At the PBEsol level, a pair made of a substitutional C impurity at the S site and a substitutional C impurity at the S site (CS–CS) in 2H-MoS2 (space group P63/mmc, no. 194) (2H polytype, at the measured lattice, charge 0, D3h symmetry, local vibrational mode: the 3rd highest of 5, shared by the defect's C and C, 2-fold degenerate) shows a harmonic vibrational frequency of 619 cm-1.
At the rev-vdW-DF2 level, the band of the scissor of SiH2 bonded to two O (mixed with the Si-O stretch of O bonded to Ga and Si; one mode per cell) at the reacting site after the step O-SiH3* + H2O → O-SiH2(OH)* + H2 (earlier: SiH3(NiPr2) binds at O-H and loses NiPr2 as HNiPr2) on amorphous InGaZnO4 surface carrying 6.9 × 10¹⁴ OH/cm² (1.2 nm² cell) (remark: such values missed their lab check in r2SCAN+rVV10; one small patch, and a learned potential made the glass; the product may have lower forms) shows a harmonic frequency of 979 cm-1.
At the PBEsol level, the band of the bend of NH bonded to three Al (the 2nd highest in wavenumber of 4 such; one mode per cell) at the reacting site after the step N-H* + HfCl4 → N-HfCl3* + HCl on AlN(10-10) passivated with one NH2 group on every outermost Al and one H atom on every outermost N (0.9 nm² cell) (remark: the product may have lower forms) shows a harmonic frequency of 998 cm-1.
According to rev-vdW-DF2, the band of the bend of OH bonded to three Y (the lower in wavenumber of 2 such; one mode per cell) at the reacting site before the step O-H* + SiMe3(NMe2) → O-SiMe3* + HNMe2 on hydroxylated bixbyite Y2O3(111), with 3.1 bridging OH per nm² (1.9 nm² cell) (remark: such values missed their lab check in r2SCAN+rVV10) has a harmonic frequency of 491 cm-1.
According to PBEsol, the band of the scissor of CH2 bonded to C and Zn (one mode per cell) at the reacting site after the step O-SiMe3* + ZnEt2 → O-ZnEt* + SiMe3Et (earlier: SiMe3(NMe2) binds at O-H and loses NMe2 as HNMe2) on α-cristobalite SiO2(101) with 4.9 single silanols per nm² (1.6 nm² cell) (remark: such values missed their lab check in r2SCAN+rVV10; the product may have lower forms) has a harmonic frequency of 1394 cm-1.
At the PBEsol level, the band of the symmetric Co-Cl stretch of Cl bonded to three Co (mixed with the motion of the slab's own bonds; Mo-Cl stretch of Cl bonded to two Co and Mo; one mode per cell) at the reacting site after the step MoCl5 → MoCl4* + Cl* on bare Co(0001) surface (0.8 nm² cell) (remark: such values missed their lab check in r2SCAN+rVV10; the product may have lower forms) shows a harmonic frequency of 314 cm-1.
At the r2SCAN level, a pair made of a substitutional Al impurity at the Zn site and a vacancy on the Zn sublattice (AlZn–VZn) in zinc-blende TeZn (charge -1, Cs symmetry, local vibrational mode: the highest of 3, mainly a stretch of Te-Al) shows a harmonic vibrational frequency of 326 cm-1 and a harmonic wavenumber for a supercell of 64 lattice sites with single-k-point sampling of 327 cm-1.
At the HSE06-D3(BJ) level, the band of the rock of NH2 bonded to Si (2 modes per cell) at the reacting site before the step N-H* + SiMe3(NMe2) → N-SiMe3* + HNMe2 on β-Si3N4(10-10) with 4.5 NH2 and 4.5 NH per nm² (1.3 nm² cell) (remark: such values missed their lab check in r2SCAN+rVV10) shows a harmonic band position averaged over modes with intensities as weights of 942 cm-1.
According to RPBE at r2SCAN's lattice, a pair made of interstitial H and interstitial H (H_i–H_i) in ZB InP (charge 0, D2d symmetry, local vibrational mode: the 2nd highest of 3, mainly a rattling of the whole H2 molecule, 2-fold degenerate) has a harmonic wavenumber for a supercell of 64 lattice sites with single-k-point sampling of 684 cm-1.
According to r2SCAN, a pair made of a substitutional Hf impurity at the Zr site and a substitutional Si impurity at the Zr site (HfZr–SiZr) in m-O2Zr (charge 0, C1 symmetry, local vibrational mode: the 3rd highest of 3) (remark: its lab check passed, but had no case like this; the structure may be metastable in r2SCAN; may lie within the host's longitudinal optical band) has a harmonic vibrational frequency of 835 cm-1 and an ω_harm (defect ²⁸Si → ³⁰Si) of 825 cm-1.
According to r2SCAN+rVV10, the band of the C-H stretch of CH bonded to two C and Ru (5 modes per cell) at the reacting site after the step RuCp2 → Ru(C5H5)* + C5H5* on bare Mo(110) surface (1.1 nm² cell) (remark: such values missed their lab check in r2SCAN+rVV10; the product may have lower forms) has a harmonic band position averaged over modes with intensities as weights of 3235 cm-1, a ν_anh (Morse estimate) of 3110 cm-1 and a harmonic frequency with H replaced by D of 2407 cm-1.
At the HSE06 at r2SCAN's lattice level, a pair made of a substitutional C impurity at the O site and a substitutional Mg impurity at the Hf site (CO–MgHf) in ferroelectric orthorhombic HfO2 (charge +4, at a 4-fold site of O, C1 symmetry, local vibrational mode: the 2nd highest of 4) (remark: its lab check passed, but had no case like this) shows a harmonic vibrational frequency of 1431 cm-1.
According to HSE06 at r2SCAN's lattice, a pair made of a substitutional Mg impurity at the Si site and a substitutional vanadium impurity at the Si site in 4H-CSi (space group P63mc, no. 186) (4H polytype, charge 0, Cs symmetry, local vibrational mode: the highest of 3, mostly of atoms other than the defect's Mg, in a phonon gap) (remark: its lab check passed, but had no case like this) has a harmonic wavenumber for a supercell of 96 lattice sites with single-k-point sampling of 702 cm-1.
According to r2SCAN+rVV10, the band of the Si-H stretch of SiH bonded to three Si (2 modes per cell) beside the reacting site before the step AsH3(g) → AsH2* + H* (at two bonded surface atoms (bare Si and bare Si)) on otherwise H-covered Si(110) (1.3 nm² cell) has a harmonic band position averaged over modes with intensities as weights of 2141 cm-1, a ν_anh (Morse estimate) of 2060 cm-1 and a harmonic frequency with H replaced by D of 1539 cm-1.
At the r2SCAN level, a pair made of a substitutional P impurity at the Si site and a substitutional P impurity at the Si site (PSi–PSi) in N2OSi2 (space group Cmc21, no. 36) (charge 0, C1 symmetry, local vibrational mode: the 2nd highest of 2, mostly of atoms other than the defect's P, in a phonon gap) (remark: its lab check passed, but had no case like this) shows a harmonic vibrational frequency of 865 cm-1.
At the r2SCAN+rVV10 level, a gain peak (mostly the C-H stretch of CH3 bonded to Si and W) in the infrared difference spectrum (after less before, reacting groups only, field normal to the surface, 20 cm-1 line width) of the step SiMe3(NMe2) → SiMe3* + NMe2* on bare W(110) surface (1.1 nm² cell) (remark: such values missed their lab check in r2SCAN+rVV10; the product may have lower forms) shows a harmonic frequency of 3024 cm-1.
According to r2SCAN, a pair made of substitutional Ga and interstitial F (Ga_Ge–F_i) in diamond-cubic Ge (at the measured lattice, charge 0, C1 but nearly Cs symmetry, local vibrational mode: the highest of 2, mainly a stretch of Ge-F) has a harmonic vibrational frequency of 554 cm-1 and a harmonic wavenumber for a supercell of 64 lattice sites with single-k-point sampling of 546 cm-1.
At the r2SCAN level, a pair made of a substitutional B impurity at the Ga site and a vacancy on the As sublattice (BGa–VAs) in zinc-blende AsGa (space group F-43m, no. 216) (charge +1, Cs symmetry, local vibrational mode: the highest of 3) shows a harmonic vibrational frequency of 613 cm-1, a harmonic wavenumber for a supercell of 64 lattice sites with single-k-point sampling of 621 cm-1 and a harmonic vibrational frequency with the defect's ¹¹B replaced by ¹⁰B of 641 cm-1.
According to RPBE, a pair made of a substitutional C impurity at the S site and a substitutional C impurity at the S site (CS–CS) in 2H-S2W (space group P63/mmc, no. 194) (2H polytype, at the measured lattice, charge -2, D3h symmetry, local vibrational mode: the highest of 5, shared by the defect's C and C, 2-fold degenerate) has a harmonic vibrational frequency of 711 cm-1.
At the PBEsol level, the band of the C-H stretch of CH3 bonded to N (the 3rd highest in wavenumber of 4 such; one mode per cell) at the reacting site after the step Hf(NMe2)4 → Hf(NMe2)3* + NMe2* on Ru(0001), with a quarter layer of O in hcp hollows (2×2) (1.0 nm² cell) (remark: such values missed their lab check in r2SCAN+rVV10; the product may have lower forms) shows a harmonic frequency of 2740 cm-1.
At the PBEsol level, the band of the symmetric La-O stretch of OH bonded to Hf and two La (mixed with the skeletal bend at Hf bonded to three Cl and three O; one mode per cell) at the reacting site after the step O-H* + HfCl4 → O-HfCl3* + HCl on hydroxylated hexagonal La2O3(0001), with 10.0 OH per nm² (1.2 nm² cell) (remark: such values missed their lab check in r2SCAN+rVV10; one of several forms of this termination; the product may have lower forms; less sure, as it couples to atoms that were held) shows a harmonic frequency of 307 cm-1.
According to RPBE at r2SCAN's lattice, a pair made of a substitutional N impurity at the O site and interstitial H (N_O–H_i) in rock-salt MgO (charge +1, Cs but nearly C3v symmetry, local vibrational mode: the highest of 3, mainly a stretch of N-H) has a harmonic vibrational frequency of 3259 cm-1.
At the r2SCAN+rVV10 level, the band of the Mo-O stretch of O bonded to Mo (one mode per cell) at the reacting site after the step MoO2Cl2 → MoOCl2* + O* on bare Pt(111) surface (1.1 nm² cell) (remark: such values missed their lab check in r2SCAN+rVV10; the product may have lower forms) shows a harmonic frequency of 1009 cm-1.
According to r2SCAN+rVV10, the band of the bend of CH bonded to two C and Ru (the 4th highest in wavenumber of 5 such; 2 modes per cell) at the reacting site after the step O-H* + RuCp2 → O-Ru(C5H5)* + CpH on hydroxylated α-Al2O3(0001) slab bearing 15.3 bridging OH per square nanometer of surface (1.4 nm² cell) (remark: such values missed their lab check in r2SCAN+rVV10; the product may have lower forms) has a harmonic band position averaged over modes with intensities as weights of 874 cm-1.